## hexagonal Zr<sub>4</sub>AlC<sub>3</sub> (space group No. 194), calcium dissolved at low concentration
DFT (r2SCAN) results
enthalpy of solution of Ca: 0.92 eV
Ca solution enthalpy at saturation: 0.96 eV
misfit volume of Ca: 5.9 Å3

## Zr6CN (space group P-31c), dilute Ca solute
DFT (r2SCAN) results
enthalpy of solution of Ca: 1.87 eV
Ca solution enthalpy at saturation: 1.87 eV
misfit volume of Ca: 4.8 Å3

## Ta4NbC4 (space group I4/m), dilute Ca solute
DFT (r2SCAN) results
enthalpy of solution of Ca: 1.13 eV
Ca solution enthalpy at saturation: 1.13 eV
misfit volume of Ca: 7.3 Å3

## tetragonal Ti<sub>2</sub>CN (space group No. 123), calcium dissolved at low concentration
DFT (r2SCAN) results
enthalpy of solution of Ca: 0.87 eV
Ca solution enthalpy at saturation: 1.59 eV
misfit volume of Ca: 7.6 Å3

## tetragonal ZrTa<sub>2</sub>N (space group No. 129), calcium dissolved at low concentration
DFT (r2SCAN) results
enthalpy of solution of Ca: 0.55 eV
Ca solution enthalpy at saturation: 0.59 eV
misfit volume of Ca: 3.7 Å3

## cubic Ti<sub>3</sub>NbN<sub>4</sub> (space group No. 221), calcium dissolved at low concentration
DFT (r2SCAN) results
enthalpy of solution of Ca: -1.30 eV
Ca solution enthalpy at saturation: 0.57 eV
misfit volume of Ca: 4.6 Å3

## AlB2-type niobium diboride, calcium dissolved at low concentration
DFT (r2SCAN) results
enthalpy of solution of Ca: -0.52 eV
Ca solution enthalpy at saturation: 0.18 eV
misfit volume of Ca: 4.3 Å3

## monoclinic ScHf<sub>5</sub>N<sub>5</sub> (space group No. 12), calcium dissolved at low concentration
DFT (r2SCAN) results
enthalpy of solution of Ca: 0.47 eV
Ca solution enthalpy at saturation: 0.50 eV
misfit volume of Ca: 4.6 Å3

## orthorhombic HfTi<sub>2</sub>C<sub>3</sub> (space group No. 71), calcium dissolved at low concentration
DFT (r2SCAN) results
enthalpy of solution of Ca: 3.00 eV
Ca solution enthalpy at saturation: 3.46 eV
misfit volume of Ca: 4.3 Å3

## orthorhombic scandium digermanide (space group No. 63), calcium dissolved at low concentration
DFT (r2SCAN) results
enthalpy of solution of Ca: -0.61 eV
Ca solution enthalpy at saturation: 1.07 eV
misfit volume of Ca: 10.6 Å3
solute–vacancy binding energy of calcium: 0.26 eV

## monoclinic Hf<sub>6</sub>C<sub>5</sub>N (space group No. 12), calcium dissolved at low concentration
DFT (r2SCAN) results
enthalpy of solution of Ca: 1.19 eV
Ca solution enthalpy at saturation: 1.94 eV
misfit volume of Ca: 5.1 Å3

## orthorhombic Hf<sub>3</sub>SiC (space group No. 63), calcium dissolved at low concentration
DFT (r2SCAN) results
enthalpy of solution of Ca: 1.82 eV
Ca solution enthalpy at saturation: 1.97 eV
misfit volume of Ca: 7.3 Å3

## tetragonal Zr<sub>3</sub>Ru<sub>4</sub>Ga (space group No. 123), calcium dissolved at low concentration
DFT (PBEsol) results
enthalpy of solution of Ca: 0.78 eV
Ca solution enthalpy at saturation: 0.96 eV
misfit volume of Ca: 8.4 Å3